{"compound": "cubic SnMnCs2Br6", "space_group": "Fm-3m, #225", "method": "hybrid DFT (HSE06)", "maximum magnitude of the atomic-sphere moment μ(Mn) [μ_B]": 4.52}
{"compound": "triclinic C21H17N", "space_group": "P-1, #2", "method": "r2SCAN+rVV10", "shortest C–H bond length [angstrom]": 1.08, "shortest C–N bond length [angstrom]": 1.28, "closest C–C contact distance [angstrom]": 1.38}